Simulation summary

ωB97M-V//ωB97X-D3(BJ) predicts that the gas-phase dissociative ionization e⁻ + CH3CO → CMe + O⁺ + 2 e⁻ (parent molecule: acetyl radical) (remark: not checked against measurements) has an E_th (thermochemical, 0 K) of 21.58 eV.
PBE0-D3(BJ)//ωB97X-D3(BJ) predicts that the electron-induced dipolar dissociation of gaseous C₂H₅ into H⁻ and C₂H₄⁺ (parent molecule: ethyl radical) (remark: not checked against measurements) has an E_th (thermochemical, 0 K) of 11.29 eV.
PBE0-D3(BJ)//ωB97X-D3(BJ) predicts that the CF₃CF₂CH₂⁺ (rearranged structure) + OH⁻ ion-pair channel of electron collisions with C₂F₅CH₂OH in the gas phase (parent molecule: 2,2,3,3,3-pentafluoro-1-propanol) (remark: not checked against measurements) has an E_th (thermochemical, 0 K) of 10.37 eV.
ωB97M-V//ωB97X-D3(BJ) predicts that the gas-phase DEA reaction P(O)H₂ + e⁻ → PH₂ + O⁻ (remark: not checked against measurements) has an E_th (thermochemical, 0 K) of 3.15 eV.
CCSD(T)//ωB97X-D3(BJ) predicts that the gas-phase dissociative ionization e⁻ + PtHMe3 → PtMe3⁺ + H + 2 e⁻ (remark: not checked against measurements) has an E_th (thermochemical, 0 K) of 8.89 eV.
B2GP-PLYP-D3(BJ)//ωB97X-D3(BJ) gives the gas-phase DEA reaction SeHF + e⁻ → SeH + F⁻ (remark: not checked against measurements) an E_th (thermochemical, 0 K) of -0.16 eV.
ωB97M-V//ωB97X-D3(BJ) predicts that ion-pair dissociation of gaseous ZrH into Zr⁺ and H⁻ by electron impact (remark: not checked against measurements; a ground state's spin is unsure; an atom's spin-orbit lowering may be too small) has an E_th (thermochemical, 0 K) of 8.30 eV.
r²SCAN-D4//ωB97X-D3(BJ) gives the gas-phase dissociative electron attachment e⁻ + AlMe(NCO) → AlMe + NCO⁻ (remark: not checked against measurements) an E_th (thermochemical, 0 K) of 0.65 eV.
B2GP-PLYP-D3(BJ)//ωB97X-D3(BJ) gives the gas-phase DEA reaction AlCl(SH) + e⁻ → Al(SH) + Cl⁻ (remark: not checked against measurements) an E_th (thermochemical, 0 K) of -0.21 eV.
PBE0-D3(BJ)//ωB97X-D3(BJ) gives the gas-phase ion-pair formation e⁻ + AcOtBu → (CH3)3COCO⁺ (as loosely held pieces) + CH3⁻ + e⁻ (parent molecule: tert-butyl acetate) (remark: not checked against measurements) an E_th (thermochemical, 0 K) of 9.61 eV.
CCSD(T)//ωB97X-D3(BJ) gives the electron-induced cleavage of a free GaCl₃(NH₃) molecule into neutral GaCl₃, the NH₃⁺ fragment ion and 2 outgoing electrons (remark: not checked against measurements) an E_th (thermochemical, 0 K) of 11.46 eV.
PBE0-D3(BJ)//ωB97X-D3(BJ) gives the gas-phase dissociative electron attachment e⁻ + EtSH → CH3CH2S⁻ + H (parent molecule: ethanethiol) (remark: not checked against measurements) an E_th (thermochemical, 0 K) of 1.78 eV.
CCSD(T)//ωB97X-D3(BJ) gives dissociative electron attachment to gas-phase AlH₂(NH₂) producing AlH₂⁻ and NH₂ (remark: not checked against measurements) an E_th (thermochemical, 0 K) of 3.56 eV.
PBE0-D3(BJ)//ωB97X-D3(BJ) gives the gas-phase dissociative ionization e⁻ + guan → (CH3)2NC(N)NCH(CH3)2⁺ (rearranged) + iPr + 2 e⁻ (parent molecule: the neutral radical of the N,N'-diisopropyl-2-dimethylamidoguanidinato ligand) (remark: not checked against measurements) an E_th (thermochemical, 0 K) of 7.86 eV.
ωB97M-V//ωB97X-D3(BJ) predicts that the gas-phase dissociative electron attachment e⁻ + Co(NMe2) → Co + NMe2⁻ (remark: not checked against measurements; a ground state's spin is unsure; spin-contaminated) has an E_th (thermochemical, 0 K) of 1.96 eV.
B2GP-PLYP-D3(BJ)//ωB97X-D3(BJ) gives the gas-phase dissociative electron attachment e⁻ + MgEt(OH) → MgEt⁻ + OH (remark: not checked against measurements) an E_th (thermochemical, 0 K) of 3.91 eV.
ωB97M-V//ωB97X-D3(BJ) gives the gas-phase electron-impact dissociative ionization e + SeCl(NH₂) → SeCl⁺ + NH₂ + 2e (remark: not checked against measurements) an E_th (thermochemical, 0 K) of 11.91 eV.
r²SCAN-D4//ωB97X-D3(BJ) gives the gas-phase dissociative electron attachment e⁻ + ZnMe(SiH3) → Zn(SiH3)⁻ + CH3 (remark: not checked against measurements) an E_th (thermochemical, 0 K) of 1.61 eV.
B2GP-PLYP-D3(BJ)//ωB97X-D3(BJ) predicts that the gas-phase ion-pair formation e⁻ + Re(O)H → ReO⁺ + H⁻ + e⁻ (remark: not checked against measurements; a ground state's spin is unsure) has an E_th (thermochemical, 0 K) of 11.51 eV.
PBE0-D3(BJ)//ωB97X-D3(BJ) predicts that the reaction InH₂(OH₂)(g) + e⁻ → InH(OH₂)⁻(g, weakly bound fragment complex) + H(g) (remark: not checked against measurements) has an E_th (thermochemical, 0 K) of 0.93 eV.
CCSD(T)//ωB97X-D3(BJ) predicts that dissociative ionization of gas-phase AlH(OH) by electron impact to give Al(OH)⁺ + H + 2e⁻ (remark: not checked against measurements) has an E_th (thermochemical, 0 K) of 10.42 eV.
PBE0-D3(BJ)//ωB97X-D3(BJ) predicts that the gas-phase dissociative electron attachment e⁻ + TiMe2 → TiMe⁻ + CH3 (remark: not checked against measurements) has an E_th (thermochemical, 0 K) of 2.01 eV.
ωB97M-V//ωB97X-D3(BJ) predicts that the gas-phase reaction e + PH₃ → PH₂ + H⁺ + 2e (remark: not checked against measurements) has an E_th (thermochemical, 0 K) of 16.96 eV.
PBE0-D3(BJ)//ωB97X-D3(BJ) gives dissociative electron ionisation of an isolated CrBr molecule into Cr⁺, neutral Br and 2 outgoing electrons (remark: not checked against measurements; includes a large, rough spin-orbit shift) an E_th (thermochemical, 0 K) of 10.28 eV.